Computed values

| crystal | space group | system | method | result |
|---|---|---|---|---|
| K2PtTe2 | Immm, #71 | - | HSE06 | theoretical Eg (direct) 2.18 eV; bandgap calculated with spin–orbit coupling (SOC) 1.41 eV |
| CrTe5 | P2/m, #10 | scheme: MBD-FI, parts: layers | HSE06+TS (on r2SCAN+rVV10's structures) | HSE06+TS exfoliation energy 23.01 meV Å⁻² |
| ScZrOs2 | Fm-3m, #225 | - | r²SCAN | bulk modulus B 202 GPa |
| Mn3Ni5 | Cmmm, #65 | - | r²SCAN | minimum swap energy ΔE_swap over pairs of unlike atoms 0.06 eV |